am-InGaZnO4, O atom (bonded to 2 In and 1 Ga; 3.85 Å from the defect) at interstitial H (charge -1; as a hydroxyl; nearest metals Ga at 2.5 Å, Ga at 2.7 Å, In at 2.8 Å, Ga at 3.2 Å and Zn at 3.2 Å) by HSE06 on r²SCAN geometries (remark: such values missed their lab check; a learned potential made the glass; it may ionize in a larger cell; metals trap two of the electrons, and in HSE06 such forms are almost never as stable as charge +1; includes a lasting rearrangement of the glass) => ¹⁷O QCC (C_Q) 4.58 MHz